Crystal  Space group  Case  Functional  Smallest-magnitude principal value of the ¹³C hyperfine tensor [MHz]  ¹³C hyperfine principal value A_2 (intermediate in magnitude) [MHz]  Largest-magnitude principal value of the ¹³C hyperfine tensor [MHz]  Core contribution to A_iso(¹³C) [MHz]
3C-SiC  -  Ag(Si) center, 3C polytype, charge -2, spin 1/2, about C3v symmetry, nucleus: C with 3 Si at 1.80 to 1.81 Å and 1 Ag at 2.15 Å, 3.51 Å from the atom with the most spin, mean of 3 alike  HSE06  -0.24  -0.81  15.0  -5.65
cubic C  Fd-3m  Hf(C) center, charge +1, spin 1/2, about Cs symmetry, nucleus: C with 4 C at 1.51 to 1.55 Å, 2.26 Å from the atom with the most spin, mean of 2 alike  HSE06  8.34  8.73  15.5  -2.02